r²SCAN gives GeLa2Ru2Si [#99] an average volume per atom of 22 Å³/atom.